Simulation summary

Crystal & Space group & Theory & Normalized volume derivative of the magnetic moment, (V/M)(dM/dV) & Inverse volume compressibility [GPa] \\
\hline
Sr5Ca5Sb6 & Amm2 & r2SCAN+rVV10 & -0.08 & 35.9 \\
orthorhombic GaTi3Zn2 & Cmmm & DFT (r2SCAN) & 0.80 & 118 \\